## junction between Hg0.125Cd0.5625Mg0.3125Se0.25Te0.75 and Hg0.0625Mg0.9375Te, strained to CdTe (001)
HSE06 + SOC results
conduction band discontinuity ΔEc (positive if higher in Hg0.0625Mg0.9375Te): 1.06 eV
valence band discontinuity ΔEv (positive if higher in Hg0.125Cd0.5625Mg0.3125Se0.25Te0.75): 0.376 eV
calculated band gap of Hg0.125Cd0.5625Mg0.3125Se0.25Te0.75: 1.25 eV
calculated band gap of Hg0.0625Mg0.9375Te: 2.68 eV

## In0.9375Ga0.0625As0.9375Sb0.0625/In0.375Al0.625As0.8125Sb0.1875 on InAs(001)
HSE06 + SOC results
conduction band discontinuity ΔEc (positive if higher in In0.375Al0.625As0.8125Sb0.1875): 0.803 eV
valence band discontinuity ΔEv (positive if higher in In0.9375Ga0.0625As0.9375Sb0.0625): 0.0690 eV
calculated band gap of In0.9375Ga0.0625As0.9375Sb0.0625: 0.202 eV
calculated band gap of In0.375Al0.625As0.8125Sb0.1875: 1.07 eV

## junction between Zn0.875Cd0.125Se and ZnSe, strained to GaAs (001)
HSE06 + SOC results
conduction band discontinuity ΔEc (positive if higher in ZnSe): 0.138 eV
valence band discontinuity ΔEv (positive if higher in Zn0.875Cd0.125Se): 0.0410 eV
calculated band gap of Zn0.875Cd0.125Se: 2.14 eV
calculated band gap of ZnSe: 2.32 eV

## junction between ZnTe and MgS0.4375Te0.5625, strained to GaSb (110)
HSE06 + SOC results
conduction band discontinuity ΔEc (positive if higher in MgS0.4375Te0.5625): -0.0588 eV
valence band discontinuity ΔEv (positive if higher in ZnTe): 0.923 eV
calculated band gap of ZnTe: 1.95 eV
calculated band gap of MgS0.4375Te0.5625: 2.82 eV

## junction between Ge and Si0.1875Ge0.8125, strained to Si0.3125Ge0.6875 (110)
HSE06 + SOC results
conduction band discontinuity ΔEc (positive if higher in Si0.1875Ge0.8125): 0.0632 eV
valence band discontinuity ΔEv (positive if higher in Ge): 0.194 eV
calculated band gap of Ge: 0.624 eV
calculated band gap of Si0.1875Ge0.8125: 0.881 eV

## junction between ZnS and GaP, strained to GaP (110)
HSE06 + SOC results
remark: this method failed a lab check: barrier for electrons
conduction band discontinuity ΔEc (positive if higher in GaP): 0.0365 eV

## junction between In0.125Al0.875Sb and AlAs0.0625Sb0.9375, strained to GaSb (001)
HSE06 + SOC results
conduction band discontinuity ΔEc (positive if higher in AlAs0.0625Sb0.9375): 0.00529 eV
valence band discontinuity ΔEv (positive if higher in In0.125Al0.875Sb): 0.145 eV
calculated band gap of In0.125Al0.875Sb: 1.35 eV
calculated band gap of AlAs0.0625Sb0.9375: 1.50 eV

## junction between InAs and AlSb, strained to InAs (001)
HSE06 + SOC results
conduction band discontinuity ΔEc (positive if higher in AlSb): 1.35 eV
valence band discontinuity ΔEv (positive if higher in InAs): -0.231 eV
calculated band gap of InAs: 0.300 eV
calculated band gap of AlSb: 1.42 eV
measured: the interface of AlSb with InAs: conduction band offset = 1.36 eV (in size, 298 K), valence band offset = 0.18 eV (in size, film, strained InAs grown on AlSb, X-ray photoemission spectroscopy)

## AlAs0.4375Sb0.5625/GaAs0.625Sb0.375 on InP(001)
HSE06 + SOC results
conduction band discontinuity ΔEc (positive if higher in GaAs0.625Sb0.375): -0.484 eV
valence band discontinuity ΔEv (positive if higher in AlAs0.4375Sb0.5625): -0.358 eV
calculated band gap of AlAs0.4375Sb0.5625: 1.48 eV
calculated band gap of GaAs0.625Sb0.375: 0.637 eV

## AlP0.125Sb0.875/GaSb on InAs(110)
HSE06 + SOC results
conduction band discontinuity ΔEc (positive if higher in GaSb): -0.277 eV
valence band discontinuity ΔEv (positive if higher in AlP0.125Sb0.875): -0.548 eV
calculated band gap of AlP0.125Sb0.875: 1.44 eV
calculated band gap of GaSb: 0.619 eV

## junction between In0.75Al0.25As and In0.8125Al0.1875As0.6875P0.3125, strained to In0.75Al0.25As (001)
HSE06 + SOC results
conduction band discontinuity ΔEc (positive if higher in In0.8125Al0.1875As0.6875P0.3125): 0.0557 eV
valence band discontinuity ΔEv (positive if higher in In0.75Al0.25As): 0.0595 eV
calculated band gap of In0.75Al0.25As: 0.851 eV
calculated band gap of In0.8125Al0.1875As0.6875P0.3125: 0.966 eV

## junction between AlSb and AlAs0.1875Sb0.8125, strained to Al0.125Ga0.875Sb (001)
HSE06 + SOC results
conduction band discontinuity ΔEc (positive if higher in AlAs0.1875Sb0.8125): -0.125 eV
valence band discontinuity ΔEv (positive if higher in AlSb): 0.0887 eV
calculated band gap of AlSb: 1.47 eV
calculated band gap of AlAs0.1875Sb0.8125: 1.43 eV

## junction between GaSb and In0.6875Al0.1875Ga0.125As, strained to GaSb (001)
HSE06 + SOC results
conduction band discontinuity ΔEc (positive if higher in In0.6875Al0.1875Ga0.125As): -0.659 eV
valence band discontinuity ΔEv (positive if higher in GaSb): 0.562 eV
calculated band gap of GaSb: 0.589 eV
calculated band gap of In0.6875Al0.1875Ga0.125As: 0.492 eV

## β-Al0.25In0.5Ga1.25O3/β-Al0.75In0.5Ga0.75O3 on β-Al0.25In0.5Ga1.25O3(010)
a dielectric-dependent hybrid + SOC results
conduction band discontinuity ΔEc (positive if higher in β-Al0.75In0.5Ga0.75O3): 0.275 eV
calculated band gap of β-Al0.25In0.5Ga1.25O3: 4.54 eV
calculated band gap of β-Al0.75In0.5Ga0.75O3: 4.89 eV

## Hg0.125Cd0.875S0.875Se0.125/Zn0.4375Cd0.5625S0.6875Te0.3125 on InP(001)
HSE06 + SOC results
conduction band discontinuity ΔEc (positive if higher in Zn0.4375Cd0.5625S0.6875Te0.3125): 0.524 eV
calculated band gap of Hg0.125Cd0.875S0.875Se0.125: 1.70 eV

## GaAs0.875Sb0.125/Al0.1875Ga0.8125As on GaAs(001)
HSE06 + SOC results
conduction band discontinuity ΔEc (positive if higher in Al0.1875Ga0.8125As): 0.154 eV
valence band discontinuity ΔEv (positive if higher in GaAs0.875Sb0.125): 0.323 eV
calculated band gap of GaAs0.875Sb0.125: 1.06 eV
calculated band gap of Al0.1875Ga0.8125As: 1.53 eV

## junction between MgS0.75Te0.25 and Zn0.0625Cd0.125Mg0.8125S0.4375Se0.5625, strained to GaAs (110)
HSE06 + SOC results
conduction band discontinuity ΔEc (positive if higher in Zn0.0625Cd0.125Mg0.8125S0.4375Se0.5625): -0.291 eV
valence band discontinuity ΔEv (positive if higher in MgS0.75Te0.25): 0.664 eV
calculated band gap of MgS0.75Te0.25: 2.93 eV
calculated band gap of Zn0.0625Cd0.125Mg0.8125S0.4375Se0.5625: 3.30 eV

## junction between Si0.96875Ge0.03125 and Si0.375Ge0.625, strained to Si0.75Ge0.25 (001)
HSE06 + SOC results
conduction band discontinuity ΔEc (positive if higher in Si0.375Ge0.625): 0.363 eV
valence band discontinuity ΔEv (positive if higher in Si0.96875Ge0.03125): -0.519 eV
calculated band gap of Si0.96875Ge0.03125: 0.970 eV
calculated band gap of Si0.375Ge0.625: 0.814 eV

## Zn0.6875Cd0.3125Se/Hg0.125Zn0.5625Cd0.1875Mg0.125Se on Zn0.75Cd0.25Se(001)
HSE06 + SOC results
conduction band discontinuity ΔEc (positive if higher in Hg0.125Zn0.5625Cd0.1875Mg0.125Se): -0.152 eV
valence band discontinuity ΔEv (positive if higher in Zn0.6875Cd0.3125Se): -0.0208 eV
calculated band gap of Zn0.6875Cd0.3125Se: 1.91 eV
calculated band gap of Hg0.125Zn0.5625Cd0.1875Mg0.125Se: 1.74 eV

## GaAs/GaAs0.375P0.625 on GaAs0.5P0.5(001)
HSE06 + SOC results
conduction band discontinuity ΔEc (positive if higher in GaAs0.375P0.625): 0.206 eV
valence band discontinuity ΔEv (positive if higher in GaAs): 0.364 eV
calculated band gap of GaAs: 1.41 eV
calculated band gap of GaAs0.375P0.625: 1.98 eV

## junction between La0.5Bi0.5ScO3 and LaScO3, strained to La0.5Bi0.5ScO3 (001)
a dielectric-dependent hybrid + SOC results
remark: this method failed a lab check: barrier for electrons
conduction band discontinuity ΔEc (positive if higher in LaScO3): 1.57 eV

## junction between Si and Si0.71875Ge0.15625Sn0.125, strained to Si0.71875Ge0.15625Sn0.125 (110)
HSE06 + SOC results
conduction band discontinuity ΔEc (positive if higher in Si0.71875Ge0.15625Sn0.125): 0.154 eV
valence band discontinuity ΔEv (positive if higher in Si): -0.238 eV
calculated band gap of Si: 0.901 eV

## junction between In0.25Al0.75As and In0.125Al0.875As, strained to InP (001)
HSE06 + SOC results
conduction band discontinuity ΔEc (positive if higher in In0.125Al0.875As): -0.0921 eV
valence band discontinuity ΔEv (positive if higher in In0.25Al0.75As): 0.0179 eV
calculated band gap of In0.25Al0.75As: 1.75 eV
calculated band gap of In0.125Al0.875As: 1.68 eV

## InSb/GaSb on In0.5Ga0.5Sb(001)
HSE06 + SOC results
conduction band discontinuity ΔEc (positive if higher in GaSb): -0.0103 eV
valence band discontinuity ΔEv (positive if higher in InSb): 0.00939 eV
calculated band gap of InSb: 0.117 eV
calculated band gap of GaSb: 0.116 eV
measured: the interface of GaSb with InSb: valence band offset = 0.1 eV (in size)